DFT results

According to WC, RbBr (space group Pm-3m) (+4.5% shear strain between [001] and [110]) has a calculated min. direct gap of 4.495 eV. As measured, unstrained RbBr (rock salt, Fm-3m) has a band gap of 7.2 eV (mostly low-temperature values).